Simulation summary

HSE06 predicts that the complex formed by a substitutional lanthanum impurity at the hafnium site and a substitutional tungsten impurity at the hafnium site in m-hafnium dioxide (charge -1, spin 1, about C1 symmetry, nucleus: Hf with 7 O at 2.04 to 2.24 Å, 3.49 Å from the atom with the most spin) (remark: hardly checked against measurements for such a metal; the isotropic part lacks core polarization) has a ¹⁷⁷Hf A-tensor eigenvalue of smallest magnitude of 4.42 MHz, a ¹⁷⁷Hf A-tensor eigenvalue of intermediate magnitude of 4.85 MHz and a ¹⁷⁷Hf HFC principal value A<sub>ii</sub> (greatest in magnitude) of 5.32 MHz.